Calculated properties

methylated amorphous SiO2 (a model of SiOCH), with 2.8 Si-CH3 and 1.4 OH per nm², reaction OH* + EtOH → OEt* + H2O (EtOH = ethanol), 1.45 nm² cell / ωB97M-V//r2SCAN+rVV10 with a CCSD(T) cluster correction (remark: r2SCAN+rVV10 missed its lab check on barriers; one patch of a glass that a learned potential made; the slab may have a lower form) / apparent barrier (transition state vs. separated reactants): 0.63 eV
bare Pt(111), reaction MoCl5 → MoCl4* + Cl* at a full inhibitor layer of (dimethylamino)trimethylsilane (bound by SiMe3(NMe2) → SiC5H14N* + ½ H2; 1.8 per nm²), 1.67 nm² cell / optB88-vdW//r2SCAN+rVV10 (remark: not checked against measurements; an unconfirmed saddle; its electronic state is in doubt; the inhibitors move aside, over an unknown barrier) / apparent barrier (transition state vs. separated reactants): -1.43 eV / barrier height measured from the adsorbed state: 0.20 eV / inhibitor-induced shift in transition-state energy (inhibited minus uninhibited surface, each at its best site): 0.92 eV
amorphous Si3N4 with 4.3 NH2 and 4.3 NH per 100 Å² of surface, reaction Mo(PhEt)2 → Mo(PhEt)* + PhEt (Mo(PhEt)2 = bis(ethylbenzene)molybdenum), cell footprint 1.16 nm² / r2SCAN+rVV10 (remark: this method missed its lab check on barriers; a lower path may exist; a structure isn't fully relaxed; from a constrained structure, not a true saddle; its edge-sharing tetrahedra may be unusually reactive; one patch of a glass that a learned potential made; the slab has a lower form) / apparent barrier (transition state vs. separated reactants): 0.80 eV
amorphous Ta2O5 with 4.7 OH/nm², reaction O-H* + Ru(tmm)(CO)3 → O-Ru(CO)3(tmm·H)* (Ru(tmm)(CO)3 = tricarbonyl(trimethylenemethane)ruthenium) at a full inhibitor layer of trimethoxy(propyl)silane (bound by Si(nPr)(OMe)3 + H* → SiC5H13O2* + CH4O; 1.6 per nm²), cell footprint 1.27 nm² / rev-vdW-DF2//r2SCAN+rVV10 (remark: not checked against measurements; a higher saddle may lie on the way; an unconfirmed saddle; one patch of a glass that a learned potential made; the slab has a lower form) / apparent barrier (transition state vs. separated reactants): 0.92 eV / barrier height measured from the adsorbed state: 1.53 eV / inhibitor-induced shift in transition-state energy (inhibited minus uninhibited surface, each at its best site): 0.58 eV
amorphous HfO2 with 6.7 OH/nm², reaction O-H* + Hf(NMe2)4 → O-Hf(NMe2)3* + HNMe2 (Hf(NMe2)4 = tetrakis(dimethylamido)hafnium) at a full inhibitor layer of butylamine (bound by BuNH2 + OH* → C4H10N* + H2O; 4.2 per nm²), cell footprint 1.19 nm² / rev-vdW-DF2//r2SCAN+rVV10 (remark: not checked against measurements; a surface atom is drawn up, over an unknown barrier; an unconfirmed saddle; one patch of a glass that a learned potential made) / apparent barrier (transition state vs. separated reactants): 1.89 eV / barrier height measured from the adsorbed state: 2.54 eV / inhibitor-induced shift in transition-state energy (inhibited minus uninhibited surface, each at its best site): 3.56 eV
bare (110) face of tungsten, reaction Hf(NMe2)4 → Hf(NMe2)3* + NMe2* (Hf(NMe2)4 = tetrakis(dimethylamido)hafnium) at a full inhibitor layer of hexanethiol (bound by HexSH → C6H13S* + ½ H2; 6.1 per nm²), less one molecule per cell,, cell footprint 1.48 nm² / r2SCAN+rVV10 (remark: not checked against measurements; from a constrained structure, not a true saddle; the reference layer relaxed to a lower form) / apparent barrier (transition state vs. separated reactants): 6.10 eV / barrier height measured from the adsorbed state: 6.85 eV / inhibitor-induced shift in transition-state energy (inhibited minus uninhibited surface, each at its best site): 9.68 eV
bare (110) face of molybdenum, reaction MoOCl4 → MoCl4* + O*, cell footprint 1.12 nm² / r2SCAN+rVV10 (remark: this method missed its lab check on barriers; a higher saddle may lie on the way; a structure isn't fully relaxed; an unconfirmed saddle) / apparent barrier (transition state vs. separated reactants): -6.28 eV
amorphous Si36F8O68 representing fluorosilicate glass (SiOF) with 7 at.% F, reaction Si-O + H2O → Si-OH + H-O of one molecule with one Si-O bond, local geometry of one site picked for low-energy transition and final states: 1.63 Å bond from the attacked Si (4 O ligands) to the leaving O (bound to 2 Si, 123° apart) / PBE0-D3(BJ) on r2SCAN+rVV10 geometries (remark: barely checked against measurements; the glass is a bond-switching model; probably about 0.2 eV too low, to judge by coupled cluster on molecules) / E(TS) − E(free molecule) − E(empty glass): 0.55 eV / reaction barrier measured from the molecule's most stable state beside the bond: 0.87 eV